At the HSE06 hybrid DFT level, a vacancy of Ga in wurtzite GaN (P63mc) (charge 0, spin 3/2, about C3v symmetry, nucleus: Ga with 4 N at 1.91 to 1.97 Å, 1.91 Å from the atom with the most spin, mean of 3 alike) (remark: the isotropic part lacks core polarization) shows a ⁶⁹Ga isotropic hyperfine coupling of -27.3 MHz and a b(⁶⁹Ga) (axial hf term, A∥ = a + 2b) of 0.37 MHz.